Computed values

DFT-r2SCAN run on SrRhCuZn in R3m, No. 160 finished: unscreened Drude plasma energy = 4.64 eV, minimum principal-axis bare plasma energy ħω_p,min = 3.21 eV, energy of the lowest plasmon mode = 6.29 eV, plasmonic quality factor −ε1/ε2 at 633 nm = 0.21, total solar absorptance of an opaque surface = 43 %, visible light transmittance of a 10 nm film = 34 %
DFT-r2SCAN run on TiRhPtAl in I-4m2, No. 119 finished: unscreened Drude plasma energy = 2.92 eV, minimum principal-axis bare plasma energy ħω_p,min = 2.16 eV, energy of the lowest plasmon mode = 14.95 eV, total solar absorptance of an opaque surface = 47 %, visible light transmittance of a 10 nm film = 17 %, bandwidth of hyperbolic dispersion = 0.00 eV
DFT-r2SCAN run on La2Pt3Zn4Ga in P-4m2 finished: unscreened Drude plasma energy = 4.46 eV, minimum principal-axis bare plasma energy ħω_p,min = 2.83 eV, energy of the lowest plasmon mode = 13.19 eV, plasmonic quality factor −ε1/ε2 at 633 nm = 0.47, total solar absorptance of an opaque surface = 37 %, visible light transmittance of a 10 nm film = 33 %
DFT-r2SCAN run on Hf₄ZnInC₂ in P-6m2, No. 187 finished: unscreened Drude plasma energy = 4.18 eV, minimum principal-axis bare plasma energy ħω_p,min = 1.63 eV, energy of the lowest plasmon mode = 15.94 eV, plasmonic quality factor −ε1/ε2 at 633 nm = 0.02, total solar absorptance of an opaque surface = 47 %, visible light transmittance of a 10 nm film = 37 %